Simulation summary

When Mg₂NiRuAs₂ in Ibam is calculated with r²SCAN, the plasma frequency is 2.83 eV, the rms Fermi velocity is 3.10 ×10⁵ m/s, the resistivity times mean free path is 21.2 ×10⁻¹⁶ Ω m², the lowest plasma frequency is 2.74 eV, the highest plasma frequency is 2.97 eV and the resistivity times mean free path along best axis is 19.1 ×10⁻¹⁶ Ω m².
We ran r2SCAN+rVV10 on Fr₂KErCl₆ in Fm3̄m and found that its electron density of states mass is 0.38 m_e, its effective density of conduction states at 300 K is 5.9e+18 per cm³, its distance to the next conduction band is 0.15 eV, its hole mass is 3.2 m_e, its hole density of states mass is 11 m_e and its effective density of valence states at 300 K is 9.4e+20 per cm³.
When Fr₃Mn₂Cl₇ in I4/mmm is calculated with r2SCAN+U+rVV10 shifted to the HSE06 gap, the refractive index at long wavelengths is 1.76, the electronic permittivity is 3.11, the refractive index at 589 nm is 1.79, the birefringence at long wavelengths is 0.000, the birefringence at 589 nm is 0.000 and the Abbe number is 41.
When Ba₃TeO₄Cl₂ in Amm2 is calculated with r²SCAN, the energy of formation is -2.53 eV/atom.
When CaFe₂SiC in Cmcm is calculated with r²SCAN, the electrons per atom (filled shells, Fe 3d) is 6.8, the band centre from the Fermi level (filled shells, Fe 3d) is -2.43 eV, the electrons per atom (filled shells, Si 3p) is 3.3, the band centre from the Fermi level (filled shells, Si 3p) is -3.33 eV, the electrons per atom (filled shells, C 2p) is 3.4 and the band centre from the Fermi level (filled shells, C 2p) is -3.08 eV.
When CuGe₂Te₄ in P4̄2m is calculated with r2SCAN+rVV10, the plasma frequency is 3.23 eV, the rms Fermi velocity is 5.38 ×10⁵ m/s, the resistivity times mean free path is 25.9 ×10⁻¹⁶ Ω m², the lowest plasma frequency is 3.18 eV, the highest plasma frequency is 3.31 eV and the resistivity times mean free path along best axis is 24.5 ×10⁻¹⁶ Ω m².
When BaAg₂SnF₈ in P2/m is calculated with r2SCAN+SOC, the valence spin splitting is 0.00 meV, the valence spin splitting coefficient α is 0.00 eV Å, the conduction spin splitting is 0.00 meV and the conduction spin splitting coefficient α is 0.00 eV Å.
We ran r2SCAN+rVV10 on C₁₂H₁₆O₆ in P1̄ and found that its electrons per atom (filled shells, C 2p) is 2.6, its band centre from the valence band top (filled shells, C 2p) is -4.29 eV, its electrons per atom (filled shells, H 1s) is 0.7, its band centre from the valence band top (filled shells, H 1s) is -4.34 eV, its electrons per atom (filled shells, O 2p) is 4.4 and its band centre from the valence band top (filled shells, O 2p) is -3.23 eV.